DFT results

DFT-PBE gives NbHfS₄ (P-4m2) a density of states within about 0.2 eV of the Fermi level of 0.786 states/eV per atom.

DFT (LDA) gives TiSeTe (P-3m1) ((0001) biaxial strain, ε = -2%) a density of states within about 0.2 eV of the Fermi level of 0.656 states/eV per atom, an energy relative to the unstrained cell of 7.056 meV/atom and a mean in-plane stress, positive in tension of -2.245 GPa.

DFT-PBEsol predicts that Ru₉Mo (P-6m2) ((0001) in-plane biaxial strain of -1.5%, no out-of-plane cell relaxation) has a density of states within about 0.2 eV of the Fermi level of 0.816 states/eV per atom, an energy relative to the unstrained cell of 16.16 meV/atom and a mean in-plane stress, positive in tension of -13.21 GPa.

DFT-PBEsol predicts that α-Ti₃Au (Pm-3m) has a density of states within about 0.2 eV of the Fermi level of 1.568 states/eV per atom, a shear modulus (Hill average) of 27.25 GPa, a Young's modulus (Hill average) of 77.02 GPa, an elastic constant C11 of 180.8 GPa, an elastic constant C12 of 131.3 GPa and an elastic constant C44 of 29.05 GPa.

r2SCAN+rVV10 predicts that ordered NiS₀.₅Te₀.₅ (R3m) ((0001) biaxial strain, ε = -3.6%) has a density of states within about 0.2 eV of the Fermi level of 0.510 states/eV per atom and a mean Fermi velocity of 5.957 10⁵ m/s.

DFT-PBE gives TiMnB (Fmmm) a density of states within about 0.2 eV of the Fermi level of 0.764 states/eV per atom.

DFT-PBE predicts that AgNb (P4/mmm) has a density of states within about 0.2 eV of the Fermi level of 0.938 states/eV per atom and a mean Fermi velocity of 5.419 10⁵ m/s.

PW91+SOC gives TiNbN₂ (P4/mmm) a density of states within about 0.2 eV of the Fermi level of 0.465 states/eV per atom and a mean Fermi velocity of 7.872 10⁵ m/s.